Within r²SCAN+rVV10, the reaction O-WCl4* + AlMe3 → O-WMeCl3* + AlMe2Cl (ligand swap with a co-reactant; following O-H* + WCl5 → O-WCl4* + HCl; the grafted W is bonded to one O and one OH of the surface) on silanol-terminated SiO2(101) in the α-cristobalite structure, αOH = 4.9 OH/nm² (single silanols only) (1.63 nm² supercell) is found to have a qB(reacting W, TS) of 2.39 e, a qB(reacting Cl, TS) of -0.74 e, a qB(reacting Al, TS) of 2.39 e and a qB(reacting C, TS) of -0.61 e.
A Tc-on-Ga substitution in InGaZnO4 (P2/m, monoclinic) (Ga and Zn ordered in rows, charge +3, spin 1/2, about Cs symmetry, nucleus: Ga with 4 O at 1.84 to 1.91 Å, 3.3 Å from the atom with the most spin) was studied in PBEsol on HSE06 geometries (remark: the isotropic part lacks core polarization), where its ⁶⁹Ga isotropic hyperfine coupling equals 64.3 MHz and its ⁶⁹Ga anisotropic hyperfine parameter b (A∥ = a + 2b) equals 2.77 MHz.
Within RPBE on r²SCAN geometries, Co on Nb's site in Nb (Im-3m) is found to have a μ(Co) of 0.47 μ_B.
the gas-phase dissociative electron attachment e⁻ + Te(tBu)2 → Te(tBu)⁻ + tBu was studied in B2GP-PLYP-D3(BJ)//ωB97X-D3(BJ) (remark: not checked against measurements), where its thermodynamic threshold (T = 0 K) equals 0.18 eV.
Within RPBE//rev-vdW-DF2, the elementary step HCO* + * → CH* + O* on Ir(211) is found to have a transition-state energy relative to the adsorbed reactant of 1.37 eV.
the reaction of adsorbed NH3 with adsorbed O to give adsorbed NH2 and adsorbed OH on Mo(110) pre-covered with 10.7 O atoms per nm² (supercell area of 1.12 nm²) was studied in r²SCAN+rVV10//rev-vdW-DF2 (remark: not checked against measurements; the layer has a lower arrangement that the search missed), where its energy of reaction with all species adsorbed separately equals 0.13 eV.
polar orthorhombic (Pca21) HfO2 ((111) film at -3% biaxial strain, single domain, axis 1 the long one and 3 along the polarization as counted from fluorite) was studied in PBEsol (remark: not checked against measurements), where its clamped-film piezoelectric coefficient d33,f along the film normal equals -3.10 pm/V.
the electron-induced dipolar dissociation of gaseous IrO2Br2 into O⁻ and IrOBr2⁺ was studied in r²SCAN-D4//ωB97X-D3(BJ) (remark: not checked against measurements), where its thermodynamic threshold (T = 0 K) equals 11.31 eV.
Within DLPNO-CCSD(T)/CBS//B3LYP-D4 plus ωB97M-V/SMD solvation with no outer waters, the aqueous equilibrium [TaO(OH)3(H2O)2] + C3H4O4 ⇌ [Ta(C3H2O4)(OH)3(H2O)] + 2 H2O (ligand, in any protonation state: malonate) (remark: not checked against measurements, and ωB97M-V/SMD's mean absolute error on binding constants is 8.1 log units) is found to have a logarithmic equilibrium constant log K at 25 °C of 5.3.
Si–O bond cleavage in the silicon cluster model Si(SiH3)3-OH by HF in aqueous solution (plus 3 explicit H2O, etchant conc. 1 M, proceeding associatively) was studied in ωB97M-V/SMD//B3LYP-D4 (remark: this method missed its lab check; the change with temperature is unreliable), where its activation free energy at 80 °C (largest rise from the reactants or any earlier minimum) equals 79.9 kJ mol⁻¹ and its lg(k/s⁻¹) per bond from Eyring theory at 80 °C and c(etchant) = 1 mol/L equals 1.0.
Within r²SCAN+rVV10, one CO molecule in P-doped silica glass (PSG, atomic P/Si = 1/8, Si32P4O74 supercell) (site of lowest insertion energy in one supercell, nearest atom of the unperturbed glass 3.05 Å from its center, tightest contact O–O 3.08 Å, thermal motion neglected) (remark: the glass is a bond-switching model) is found to have a q_Bader(molecule) of 0.00 e, a bond length of the molecule of 1.136 Å, a largest single-atom displacement of the glass network of 0.05 Å and a distortion energy of the glass matrix of 0.00 eV.
Within harmonic transition-state theory on optB88-vdW//rev-vdW-DF2, the bond-breaking step that turns adsorbed SiHCH3 into adsorbed SiCH3 plus hydrogen adatom on Co/Si-terminated CoSi(100) (remark: the same calculation in rev-vdW-DF2 missed its lab check on barriers) is found to have a log10 of the rate constant of the forward reaction in s⁻¹ at 200 °C of 10.4, a log10 of the rate constant of the forward reaction in s⁻¹ at 300 °C of 11.0 and a log10 of the rate constant of the forward reaction in s⁻¹ at 400 °C of 11.4.
the reaction SiO* → O* + Si* on Ru(0001) precovered with 15.7 Si per nm² (1.02 nm² cell) was studied in RPBE//rev-vdW-DF2 (remark: the layer is metastable; a lower path, on which other bonds change too, may exist; no saddle was found on the path), where its energy of the highest point on the proposed path relative to the adsorbed reactant equals 0.83 eV, its E_max(proposed path) − E(separately adsorbed products) equals 0.57 eV, its barrier along the proposed path, relative to the gas-phase reactant equals -1.22 eV and its ΔE_max of the proposed path (covered − clean surface, gas-phase reference) equals 0.22 eV.
Within ωB97M-V/C-PCM//B3LYP-D4, the etch reaction in which HF in water breaks the Zn-O bond of Zn(OH)(H2O)2-OSn(OH)3 (a cluster mimicking IGZO, ITO or another oxide of In, Ga, Zn or Sn) (plus 3 explicit H2O, etchant conc. 1 M, route beginning with attachment of the incoming group to the metal) (remark: this method missed its lab check; the metal has fewer neighbors than in many solids, so may react far more easily than its film; the metal may hold too few waters; ωB97M-V's barriers on metals are below measured ones; forms with a further bridge, which can be much lower, were left out) is found to have an activation free energy at 25 °C (largest rise from the reactants or any earlier minimum) of 49.8 kJ mol⁻¹ and a lg(k/s⁻¹) per bond from Eyring theory at 25 °C and c(etchant) = 1 mol/L of 4.1.
A neutral Al atom on Ga's site in bare GaN(000-1)-2×2 surface with Ga adatoms (1.05 nm² supercell) was studied in ωB97M-V//r²SCAN+rVV10 (remark: r2SCAN+rVV10 missed its lab check), where its segregation energy from the sixth atomic layer to an adatom's place (negative if favourable) equals 0.16 eV.
Within PBE0-D3(BJ)//ωB97X-D3(BJ), the reaction GaOI(g) + e⁻ → GaO⁻(g) + I(g) (remark: not checked against measurements) is found to have a thermodynamic threshold (T = 0 K) of 0.14 eV.
Within ωB97M-V//ωB97X-D3(BJ), gaseous PtF⁺ (triplet, cation of: platinum monofluoride) (remark: the singlet is spin-contaminated, so the true gap may differ much; a ground state's spin is unsure) is found to have an Eel(S = 0) − Eel(S = 1) of 0.10 eV.
an interlayer of sulfur (8.1 atoms/nm²) sandwiched between two (111) surfaces of L1_2-ordered Al3Sc (stacking from bottom to top, close-packed rows parallel, leads aligned) was studied in LAK + Landauer transport (remark: the same calculation in r2SCAN missed its lab check on sharp joins of pure metals; an idealized interface), where its specific resistance equals 2.43 fΩ m², its electron reflection coefficient R (mean) equals 56.8 % and its Landauer conductance divided by cross-sectional area equals 0.2333 ×10¹⁵ S/m².
Within HSE06, an O vacancy with added H near the interface of orthorhombic Hf0.5Zr0.5O2(100) on amorphous SiO2 (within orthorhombic-phase Hf0.5Zr0.5O2 at a distance of 0.7 Å from interface 1) (remark: one site in one model; not checked against measurements) is found to have a binding energy (positive if bound) relative to interstitial H 6.2 Å into the orthorhombic Hf0.5Zr0.5O2 (Fermi level at the CBM of orthorhombic Hf0.5Zr0.5O2) of 0.42 eV.
The reaction Ru(tmm)(CO)3 → Ru(tmm)(CO)2* + CO (Ru(tmm)(CO)3 = tricarbonyl(trimethylenemethane)ruthenium) at a full inhibitor layer of ethanol (bound by EtOH + OH* → C2H5O* + H2O; 4.7 per nm²), less one molecule per cell, on amorphous Ta2O5 surface bearing 4.7 OH groups per nm² (cell footprint 1.27 nm², gas pressure set to 10 Pa) was studied in transition-state theory on ωB97M-V//r²SCAN+rVV10 (remark: not checked against measurements; a higher saddle may lie on the way; from a constrained structure, not a true saddle; one patch of a glass that a learned potential made; the constraint may raise the top; the slab has a lower form; with estimated vibrations), where its log10 of the net rate per site in s⁻¹ at 150 °C, ignoring competing reactions equals -35.1, its log10 of the net rate per site in s⁻¹ at 250 °C, ignoring competing reactions equals -28.6 and its log10 of the net rate per site in s⁻¹ at 350 °C, ignoring competing reactions equals -24.1.
Within rev-vdW-DF2, an adatom of Cu on free-standing monolayer 2H-WSe2 (remark: such values missed their lab check) is found to have a (1+/0) charge transition level above the VBM of 0.69 eV, a (1+/0) charge transition level below the CBM of 0.91 eV, a charge-state transition energy E(+1/0) on the absolute vacuum scale of -4.62 eV, a (0/1-) charge transition level above the VBM of 1.58 eV, a (0/1-) charge transition level below the CBM of 0.02 eV and a charge-state transition energy E(0/-1) on the absolute vacuum scale of -3.74 eV.
the Ba-Ga-Pb compound Ba5Ga5Pb (#187) (r²SCAN geometry) was studied in HSE06 + Boltzmann transport with a constant mean free path (remark: the same calculation in r2SCAN missed its lab check; may not be converged), where its ordinary RH at 295 K (H ∥ a, low-field limit, negative if electron-like) equals 14.5 ×10⁻¹⁰ m³/C, its low-field ordinary Hall coefficient RH at 295 K for B ∥ c equals -1.08 ×10⁻¹⁰ m³/C and its ordinary Hall coefficient R0 in the weak-field limit at 295 K, averaged over directions (negative for electron-like carriers) equals 9.33 ×10⁻¹⁰ m³/C.
Within PBEsol, rutile TiO2 with 2 Al for Ti and 1 O vacancy in 16 formula units (lowest arrangement found, (001) film at -2% biaxial strain, space group Cm, the ideal rutile cell's axes a ≤ b, single domain at 0 K and fixed strain) (remark: the same calculation in r2SCAN+rVV10 missed its lab check; the rutile cell can't hold a distortion that may lower it; a very soft mode makes the permittivity uncertain normal to the film; functionals disagree over twofold along one direction; functionals disagree on whether it's polar; the cell is polar, so this may be a frozen ferroelectric's response; undoped rutile TiO2 comes out much too soft) is found to have an orientationally averaged static dielectric constant of 730, an out-of-plane static dielectric constant of 2010, an a-axis static dielectric constant of 86.4, a static dielectric constant along b of 86.4 and a total (ionic + electronic) dielectric constant in the c direction of 2010.
Within r²SCAN+rVV10, a free-standing (100) film of 6 cation layers cut from body-centred tetragonal (P42/mnm) GaN (2 HF adsorbed per side per 35 Å², (2×1) surface unit cell, indices of the 5.5 × 5.5 × 3.2 Å bulk cell) (remark: not checked against measurements) is found to have a distance between cation planes 1 and 2, counting inward from the surface (average of top and bottom faces) of 2.766 Å, a distance between cation planes 2 and 3, counting inward from the surface (average of top and bottom faces) of 2.740 Å and a distance between cation planes 3 and 4, counting inward from the surface (average of top and bottom faces) of 2.736 Å.